First-principles data

crystal, system, method, remark, quadrupole coupling C_Q of ¹⁷O [MHz]
amorphous form of InGaZnO4, "O atom (bonded to 1 In, 1 Ga and 1 Zn; 3.94 Å from the defect) at interstitial H (charge +1; as a hydroxyl; nearest metals Ga at 2.4 Å, Ga at 2.5 Å, In at 2.5 Å, In at 2.6 Å and Zn at 3.3 Å)", HSE06 on r2SCAN geometries, such values missed their lab check; a learned potential made the glass, 3.57